Simulation summary

Compound  Symmetry  Case  Functional  Remark  Result
Bi2Ir  P2_1/c, No. 14  structure optimized with r2SCAN, axes chosen so that c > a > b  HSE06 + Boltzmann transport with a constant mean free path  the same calculation in r2SCAN missed its lab check; without dispersion, so weakly bound layers or chains may lie too far apart; its Fermi surface is small, so slight doping could change this greatly; so anisotropic that a polycrystal's value can lie far from the mean  directionally averaged low-field Hall coefficient R$_{0}$ at T = 295 K 36.2 ×10⁻¹⁰ m³/C
IrAl  Pm-3m  free-standing 1.48 nm thick (110) film, 7 atomic layers, 300 K, current along [1-10]  PBEsol + non-self-consistent spin-orbit coupling on rescaled r2SCAN geometries  not checked against measurements  ballistic-limit G/W 5.47 G₀/nm; ballistic conductance normalised to cross-sectional area 0.286 ×10¹⁵ S/m²; ballistic G/A as a fraction of the bulk value 0.933; CRTA conductivity divided by the bulk value at identical τ 0.833